First-principles data

Task: estimate the r2SCAN result for Ag substituting for Co at the coincidence interface of Si-terminated CoSi2(111) with Ta-terminated WC-type TaN(0001) (most stable site, one solute atom per 0.86 nm², matched at 7:12 surface cells, rotated by 10.9°, TaN strained by -2.2% and -2.2%) (remark: an idealized interface, with no sites tried inside the TaN).
Answer: closest Ag-Si separation at the solute atom 2.47 Å, closest Ag-Ta separation at the solute atom 2.85 Å, Bader charge on the Ag solute atom -0.58 e and volume of the Voronoi polyhedron around the Ag solute 15.4 Å3